Calculated properties

formula & space group & functional & result \\
\hline
TmZn & #221 & DFT (r2SCAN) & Drude plasma frequency 4.83 eV; v_F,rms 5.10 ×10⁵ m/s; bulk resistivity × electron mean free path 11.2 ×10⁻¹⁶ Ω m² \\
LiSr₂Ge₃ & #70 & DFT (r2SCAN) & Drude plasma frequency 0.81 eV; v_F,rms 2.15 ×10⁵ m/s; bulk resistivity × electron mean free path 170 ×10⁻¹⁶ Ω m²; lowest Drude plasma frequency 0.64 eV; largest principal plasma frequency 1.03 eV; ρλ product along the best axis 112 ×10⁻¹⁶ Ω m² \\
Sr₅Pt₂In & #140 & DFT (r2SCAN) & Drude plasma frequency 1.75 eV; v_F,rms 3.73 ×10⁵ m/s; bulk resistivity × electron mean free path 62.6 ×10⁻¹⁶ Ω m²; lowest Drude plasma frequency 1.74 eV; largest principal plasma frequency 1.76 eV; ρλ product along the best axis 62.6 ×10⁻¹⁶ Ω m² \\
Sr₅Ca & #59 & DFT (r2SCAN) & Drude plasma frequency 3.01 eV; v_F,rms 4.66 ×10⁵ m/s; bulk resistivity × electron mean free path 27.6 ×10⁻¹⁶ Ω m²; lowest Drude plasma frequency 2.91 eV; largest principal plasma frequency 3.10 eV; ρλ product along the best axis 26.5 ×10⁻¹⁶ Ω m² \\
FePt₃Cu & #15 & DFT (r2SCAN) & Drude plasma frequency 4.80 eV; v_F,rms 4.45 ×10⁵ m/s; bulk resistivity × electron mean free path 12.1 ×10⁻¹⁶ Ω m²; lowest Drude plasma frequency 3.74 eV; largest principal plasma frequency 5.51 eV; ρλ product along the best axis 9.19 ×10⁻¹⁶ Ω m² \\
ScCoAl & #189 & DFT (r2SCAN) & Drude plasma frequency 2.42 eV; v_F,rms 2.56 ×10⁵ m/s; bulk resistivity × electron mean free path 22.3 ×10⁻¹⁶ Ω m²; lowest Drude plasma frequency 1.98 eV; largest principal plasma frequency 3.12 eV; ρλ product along the best axis 13.6 ×10⁻¹⁶ Ω m² \\
Ni₁₅Cu₄Zn & #123 & DFT (r2SCAN) & Drude plasma frequency 5.30 eV; v_F,rms 3.82 ×10⁵ m/s; bulk resistivity × electron mean free path 8.18 ×10⁻¹⁶ Ω m²; lowest Drude plasma frequency 5.11 eV; largest principal plasma frequency 5.39 eV; ρλ product along the best axis 7.83 ×10⁻¹⁶ Ω m² \\
La₂Pd₄AuSb₃ & #115 & DFT (r2SCAN) & Drude plasma frequency 3.56 eV; v_F,rms 5.53 ×10⁵ m/s; bulk resistivity × electron mean free path 22.6 ×10⁻¹⁶ Ω m²; lowest Drude plasma frequency 2.15 eV; largest principal plasma frequency 4.08 eV; ρλ product along the best axis 17.4 ×10⁻¹⁶ Ω m² \\
Co4Rh3 & I4/mmm & DFT (r2SCAN) & Drude plasma frequency 6.41 eV; v_F,rms 4.59 ×10⁵ m/s; bulk resistivity × electron mean free path 6.51 ×10⁻¹⁶ Ω m²; lowest Drude plasma frequency 5.00 eV; largest principal plasma frequency 7.01 eV; ρλ product along the best axis 5.28 ×10⁻¹⁶ Ω m² \\
Ba2RhPd & P21/m & DFT (r2SCAN) & Drude plasma frequency 2.92 eV; v_F,rms 3.99 ×10⁵ m/s; bulk resistivity × electron mean free path 24.4 ×10⁻¹⁶ Ω m²; lowest Drude plasma frequency 1.88 eV; largest principal plasma frequency 4.26 eV; ρλ product along the best axis 11.2 ×10⁻¹⁶ Ω m² \\
La₃Pd₅Si & #74 & DFT (r2SCAN) & Drude plasma frequency 2.28 eV; v_F,rms 3.01 ×10⁵ m/s; bulk resistivity × electron mean free path 31.3 ×10⁻¹⁶ Ω m²; lowest Drude plasma frequency 2.04 eV; largest principal plasma frequency 2.56 eV; ρλ product along the best axis 26.5 ×10⁻¹⁶ Ω m² \\
CaMgPt₂P₂ & #26 & DFT (r2SCAN) & Drude plasma frequency 1.88 eV; v_F,rms 3.92 ×10⁵ m/s; bulk resistivity × electron mean free path 59.1 ×10⁻¹⁶ Ω m²; lowest Drude plasma frequency 1.40 eV; largest principal plasma frequency 2.55 eV; ρλ product along the best axis 33.4 ×10⁻¹⁶ Ω m² \\
ZrMnC & #189 & DFT (r2SCAN) & Drude plasma frequency 2.56 eV; v_F,rms 2.49 ×10⁵ m/s; bulk resistivity × electron mean free path 21.6 ×10⁻¹⁶ Ω m²; lowest Drude plasma frequency 1.84 eV; largest principal plasma frequency 3.59 eV; ρλ product along the best axis 10.8 ×10⁻¹⁶ Ω m² \\
SnTe₅ & #10 & r2SCAN+rVV10 & Drude plasma frequency 4.32 eV; v_F,rms 7.56 ×10⁵ m/s; bulk resistivity × electron mean free path 21.3 ×10⁻¹⁶ Ω m²; lowest Drude plasma frequency 3.75 eV; largest principal plasma frequency 4.96 eV; ρλ product along the best axis 16.7 ×10⁻¹⁶ Ω m² \\
Hf₃Ti₂Ge₃ & #193 & DFT (r2SCAN) & Drude plasma frequency 2.57 eV; v_F,rms 3.27 ×10⁵ m/s; bulk resistivity × electron mean free path 25.5 ×10⁻¹⁶ Ω m²; lowest Drude plasma frequency 2.36 eV; largest principal plasma frequency 2.94 eV; ρλ product along the best axis 18.9 ×10⁻¹⁶ Ω m² \\
Sr2AgGa & P21/m & DFT (r2SCAN) & Drude plasma frequency 2.63 eV; v_F,rms 3.97 ×10⁵ m/s; bulk resistivity × electron mean free path 32.2 ×10⁻¹⁶ Ω m²; lowest Drude plasma frequency 1.45 eV; largest principal plasma frequency 3.99 eV; ρλ product along the best axis 15.6 ×10⁻¹⁶ Ω m² \\
Fe₇Ni₂ & #164 & DFT (r2SCAN) & Drude plasma frequency 6.35 eV; v_F,rms 5.64 ×10⁵ m/s; bulk resistivity × electron mean free path 9.76 ×10⁻¹⁶ Ω m²; lowest Drude plasma frequency 6.25 eV; largest principal plasma frequency 6.54 eV; ρλ product along the best axis 8.22 ×10⁻¹⁶ Ω m² \\
TiV₂S₆ & #12 & r2SCAN+rVV10 & Drude plasma frequency 1.43 eV; v_F,rms 2.39 ×10⁵ m/s; bulk resistivity × electron mean free path 68.3 ×10⁻¹⁶ Ω m²; lowest Drude plasma frequency 0.32 eV; largest principal plasma frequency 1.78 eV; ρλ product along the best axis 42.6 ×10⁻¹⁶ Ω m² \\
BaInSe2 & P21/c & r2SCAN+rVV10 & Drude plasma frequency 1.81 eV; v_F,rms 5.48 ×10⁵ m/s; bulk resistivity × electron mean free path 88.4 ×10⁻¹⁶ Ω m²; lowest Drude plasma frequency 0.38 eV; largest principal plasma frequency 3.02 eV; ρλ product along the best axis 32.8 ×10⁻¹⁶ Ω m² \\
Ti₄Ta₂Al₃N₃ & #15 & DFT (r2SCAN) & Drude plasma frequency 3.61 eV; v_F,rms 4.72 ×10⁵ m/s; bulk resistivity × electron mean free path 18.4 ×10⁻¹⁶ Ω m²; lowest Drude plasma frequency 1.57 eV; largest principal plasma frequency 4.28 eV; ρλ product along the best axis 13.3 ×10⁻¹⁶ Ω m² \\
Mg₃Ni₂Sn & #227 & DFT (r2SCAN) & Drude plasma frequency 4.09 eV; v_F,rms 5.13 ×10⁵ m/s; bulk resistivity × electron mean free path 15.7 ×10⁻¹⁶ Ω m² \\
Ca₂RuAgN & #123 & DFT (r2SCAN) & Drude plasma frequency 4.81 eV; v_F,rms 6.62 ×10⁵ m/s; bulk resistivity × electron mean free path 14.6 ×10⁻¹⁶ Ω m²; lowest Drude plasma frequency 2.84 eV; largest principal plasma frequency 7.29 eV; ρλ product along the best axis 6.52 ×10⁻¹⁶ Ω m² \\
Ca2RuAuN & P4/mmm & DFT (r2SCAN) & Drude plasma frequency 4.94 eV; v_F,rms 6.92 ×10⁵ m/s; bulk resistivity × electron mean free path 14.5 ×10⁻¹⁶ Ω m²; lowest Drude plasma frequency 2.84 eV; largest principal plasma frequency 7.55 eV; ρλ product along the best axis 6.44 ×10⁻¹⁶ Ω m² \\
Y3Ir2PtIn2Sn & Amm2 & DFT (r2SCAN) & Drude plasma frequency 3.52 eV; v_F,rms 3.71 ×10⁵ m/s; bulk resistivity × electron mean free path 17.0 ×10⁻¹⁶ Ω m²; lowest Drude plasma frequency 2.68 eV; largest principal plasma frequency 4.59 eV; ρλ product along the best axis 11.3 ×10⁻¹⁶ Ω m² \\
HfZnIn2 & P4/mmm & DFT (r2SCAN) & Drude plasma frequency 5.59 eV; v_F,rms 9.41 ×10⁵ m/s; bulk resistivity × electron mean free path 16.0 ×10⁻¹⁶ Ω m²; lowest Drude plasma frequency 5.58 eV; largest principal plasma frequency 5.62 eV; ρλ product along the best axis 15.9 ×10⁻¹⁶ Ω m² \\
Pd9SnBi2 & P4/mmm & DFT (r2SCAN) & Drude plasma frequency 3.59 eV; v_F,rms 3.86 ×10⁵ m/s; bulk resistivity × electron mean free path 16.4 ×10⁻¹⁶ Ω m²; lowest Drude plasma frequency 3.08 eV; largest principal plasma frequency 3.83 eV; ρλ product along the best axis 14.1 ×10⁻¹⁶ Ω m² \\
Ti₇Sn₄ & #166 & DFT (r2SCAN) & Drude plasma frequency 1.58 eV; v_F,rms 1.95 ×10⁵ m/s; bulk resistivity × electron mean free path 43.0 ×10⁻¹⁶ Ω m²; lowest Drude plasma frequency 0.71 eV; largest principal plasma frequency 1.88 eV; ρλ product along the best axis 31.8 ×10⁻¹⁶ Ω m² \\
Sc₆Si₂BiSe₃ & #12 & DFT (r2SCAN) & Drude plasma frequency 2.93 eV; v_F,rms 5.48 ×10⁵ m/s; bulk resistivity × electron mean free path 32.5 ×10⁻¹⁶ Ω m²; lowest Drude plasma frequency 2.62 eV; largest principal plasma frequency 3.28 eV; ρλ product along the best axis 26.9 ×10⁻¹⁶ Ω m² \\
CsK₂CeBr₈ & #10 & r2SCAN+rVV10 & Drude plasma frequency 2.03 eV; v_F,rms 6.03 ×10⁵ m/s; bulk resistivity × electron mean free path 129 ×10⁻¹⁶ Ω m²; lowest Drude plasma frequency 0.04 eV; largest principal plasma frequency 3.51 eV; ρλ product along the best axis 43.7 ×10⁻¹⁶ Ω m² \\
Zr₂Mn₃Ga & #194 & DFT (r2SCAN) & Drude plasma frequency 1.91 eV; v_F,rms 1.78 ×10⁵ m/s; bulk resistivity × electron mean free path 25.9 ×10⁻¹⁶ Ω m²; lowest Drude plasma frequency 1.84 eV; largest principal plasma frequency 2.03 eV; ρλ product along the best axis 23.4 ×10⁻¹⁶ Ω m² \\
HfPt₅Zn₂ & #139 & DFT (r2SCAN) & Drude plasma frequency 4.15 eV; v_F,rms 5.46 ×10⁵ m/s; bulk resistivity × electron mean free path 16.3 ×10⁻¹⁶ Ω m²; lowest Drude plasma frequency 3.97 eV; largest principal plasma frequency 4.49 eV; ρλ product along the best axis 15.5 ×10⁻¹⁶ Ω m² \\
Gd₂MgTl & #225 & DFT (r2SCAN) & Drude plasma frequency 1.29 eV; v_F,rms 3.25 ×10⁵ m/s; bulk resistivity × electron mean free path 116 ×10⁻¹⁶ Ω m² \\